compound & space group & case & functional & nearest-neighbour distance d$_{NN}$ of Mg (neighbour: S), charge 0 [Å] & distance of the Mg atom from the lattice site, charge 0 [Å] & nearest-neighbour distance d$_{NN}$ of Mg (neighbour: S), charge -1 [Å] & distance of the Mg atom from the lattice site, charge -1 [Å] \\
\hline
2H-WS2 & P63/mmc & Mg on W's site & HSE06 hybrid DFT & 2.47 & 0.02 & 2.47 & 0.03 \\